First-principles data

## trigonal Ir2TeSeF2 in P3m1, P3m1 ordering, 25% unlike pairs
DFT (LDA) results
remark: doubtful: it includes the strain energy of another functional's geometry
relative energy taking the P3m1 atomic ordering with 50% unlike-species pairs as zero: 324.1 meV atom⁻¹